{"compound": "TiAl12", "space_group": "Im-3", "system": "(001) surface, 11.4 Å film", "method": "DFT-LDA", "work function Φ [eV]": 4.3}
{"compound": "CoSn", "system": "(10-10) film, about 10 Å thick, with Pb for the outermost Sn", "method": "HSE06 hybrid DFT", "magnetic moment [μB/atom]": 0.7}
{"compound": "Zn5CdSe6", "space_group": "No. 8", "system": "Te_Se center (site 1 of 6), 1 in 18", "method": "WC", "remark": "doubtful: it includes the strain energy of another functional's geometry", "substitutional energy [eV]": 0.7}
{"compound": "(100)-oriented Ag2MgGeSe4 surface", "space_group": "No. 82", "system": "8.9 Å film", "method": "DFT-LDA", "remark": "doubtful: it includes the strain energy of another functional's geometry", "surface formation energy [J m-2]": 0.7}